Crystal; System; Theory; Mean qB(Ga) [e]; Mean qB(Lu) [e]; Mean qB(N) [e]
wurtzite GaN with Lu on 8.33% of the cation sites; stress-free, one quasi-random Ga44Lu4N48 cell; r2SCAN+rVV10; 1.66; 1.96; -1.68